polar orthorhombic (Pca21) ZrO$_{2}$ with Al on 12.5% of the cation sites and F on 6.25% of the anion sites, stress-free, one Zr$_{28}$Al$_{4}$O$_{60}$F$_{4}$ SQS, homogeneous ferroelectric reversal along the tetragonal-mediated path / LDA (remark: the same calculation in r2SCAN+rVV10 missed its lab check; the polar phase is strongly distorted; a more distorted form of the stress-free polar phase is lower; real films switch at far lower fields) / E$_{c}$,int from the path's maximum slope, forward direction 11.8 MV/cm / E$_{c}$,int from the path's maximum slope, backward direction 9.0 MV/cm
gas-phase ion-pair formation e⁻ + SiH2(SMe2) → SiH2⁻ + Me2S⁺ + e⁻ / ωB97M-V//ωB97X-D3(BJ) (remark: not checked against measurements) / reaction threshold energy from thermochemistry at 0 K 8.68 eV
low-density a-InGaZnO$_{4}$ (ρ = 5.53 g/cm³), O atom (bonded to 2 In, 1 Ga and 1 Zn; 3.90 Å from the defect) at an O vacancy (charge +2; the missing O was bonded to 2 Ga and 1 Zn; nearest metals Ga at 1.8 Å, Zn at 2.0 Å, Ga at 2.1 Å, Ga at 3.3 Å and Ga at 3.7 Å) / r2SCAN (remark: such values missed their lab check; a learned potential made the glass) / ¹⁷O QCC (C_Q) 2.02 MHz / EFG tensor asymmetry 0.54
180° polarization domain wall on (21-30) in wurtzite-structure MgSe, IDB* inversion domain boundary, kinks every 2½ unit cells, wall step by motion of these kinks, biaxial strain of +3% normal to the c axis / HSE06 on r²SCAN+rVV10 geometries (remark: not checked against measurements) / E$_{DW}$ 59.6 mJ/m² / DW migration barrier (whole wall, one step) 43.6 mJ/m²
zincblende Si$_{0.5}$Ge$_{0.5}$ (F-43m), $\mathrm{Nb_{Si}}$ center, chemically ordered alloy, total spin moment of 1 μ_B in the 0 charge state and 2 μ_B in the -1 charge state / DD-r²SCAN (remark: from an extrapolated curve; such barriers missed their lab check, and real ones can be far lower) / ΔE$_{b}$ for hole capture, q = -1 (classical, from potential energy curves along the configuration coordinate) 1.17 eV
monoclinic HfO2 (P21/c), Al on Hf's site next to N on O's site, charge +3, spin 1/2, on the O site with 3 Hf at a mean 2.08 Å, about C1 symmetry, nucleus: Hf with 6 O at 2.00 to 2.24 Å and 1 N at 2.84 Å, 2.84 Å from the atom with the most spin / r²SCAN on HSE06 geometries (remark: the isotropic part lacks core polarization) / isotropic hyperfine coupling constant of ¹⁷⁷Hf -1.52 MHz / dipolar ¹⁷⁷Hf hyperfine coupling constant T (A∥ = a$_{iso}$ + 2T) 1.75 MHz
bixbyite In2O3 (Ia-3), C on O's site next to N on O's site, charge +3, C1 symmetry, local vibrational mode: the 2nd highest of 7 / r2SCAN (remark: its lab check passed, but had no case like this) / change in harmonic vibrational frequency on ¹⁵N labelling of the ¹⁴N atom of the defect -1.9 cm^-1 / harmonic isotopic shift Δν relative to ¹²C on ¹³C labeling of the defect's C atom -32.4 cm^-1 / change in harmonic vibrational frequency on ¹⁸O labelling of one ¹⁶O lying 1.32 Å from the C of the defect -12.6 cm^-1
Ge-H bond oxidation by H$_{2}$O$_{2}$ in water (SiGe cluster model Ge(SiH$_{3}$)F$_{2}$-H), microsolvated by 3 additional H2O, c(etchant) = 1 mol/L, oxidation in multiple steps / ωB97M-V/SMD//B3LYP-D4 (remark: this method missed its lab check) / ΔG of the reactant complex vs. separated reactants (25 °C) 20.1 kJ/mol / G(adduct intermediate) − G(separated reactants) at 25 °C 45.7 kJ/mol / Gibbs free energy of the product complex relative to the separated reactants at 25 °C -365.5 kJ/mol
cubic diamond (carbon), $\mathrm{V_{C}}$ center, total spin moment of 0 μB in the +2 charge state and 1 μB in the +1 charge state / HSE06 / double donor level (+/2+) above E$_{v}$ 0.27 eV / double donor level (+/2+) below E$_{c}$ 5.03 eV
LuNi4Sn (F-43m), r2SCAN structure / HSE06 / Fermi velocity averaged over the Fermi surface 4.57 ×10⁵ m/s
the reaction cyclo[CCH2CH2CHCHCH2CH2CH]* + O* → cyclo[CCCH2CH2CHCHCH2CH2]* + OH* on Ru(0001) / rev-vdW-DF2 (remark: this method missed its lab check) / activation energy relative to the separately adsorbed reactants 1.12 eV
CH$_{3}$CHCHC* dissociation to CH$_{2}$CHCHC* + H* at the (110) surface of molybdenum / RPBE//rev-vdW-DF2 (remark: not checked against measurements) / reaction energy E$_{rxn}$, non-interacting separate adsorbates -0.46 eV
Ge(GeH$_{3}$)F$_{2}$–H + HF reaction in water (Ge–H cleavage, germanium cluster model), 3 additional explicit water molecules, 1 M etchant, associative mechanism / ωB97M-V/SMD//B3LYP-D4 (remark: this method missed its lab check; the change with temperature is unreliable; ωB97M-V's barriers for Ge and SiGe are far above those from measured etch rates) / free energy of activation ΔG$_{act}$ (80 °C, max. rise from reactants or any prior minimum) 125.7 kJ/mol / log10 of the Eyring rate constant per bond (s⁻¹) at 80 °C and 1 M etchant -5.7
Ga-Zn-O in the amorphous phase (Ga:Zn at. ratio 1:1), Ga atom (bonded to 4 O at 1.81 to 1.85 Å), quenched, defect-free, sample ID 1 / LAK on r²SCAN geometries (remark: such values missed their lab check; a learned potential made the glass) / ⁷¹Ga quadrupolar coupling constant C_Q -3.4 MHz
decomposition of adsorbed RhCl(CO)$_{2}$ to adsorbed RhCl(CO) and adsorbed CO on Rh(111) with 3.0 preadsorbed Cl atoms per nm², 1.01 nm² of surface per periodic cell / r²SCAN+rVV10//rev-vdW-DF2 (remark: the same calculation in rev-vdW-DF2 missed its lab check on clean surfaces' barriers; the slab's lower magnetic state isn't used) / intrinsic activation energy of the surface step, from the adsorbed reactant 0.14 eV / reverse activation energy relative to the separately adsorbed products 0.62 eV / transition-state energy relative to the gas-phase reactant -3.82 eV / ΔΔE_TS (covered − clean, each vs. gas phase) 0.00 eV
AlMe2Cl adsorbed on bare β-Si3N4(0001), associative (non-dissociative) adsorption at 0.67 nm⁻² / r²SCAN+rVV10 (remark: the surface is metastable, as it has a lower form; at best metastable, as a reacted form is lower in r2SCAN+rVV10) / adsorbate net charge from Bader analysis 0.11 e / change in vacuum level on adsorption -0.91 eV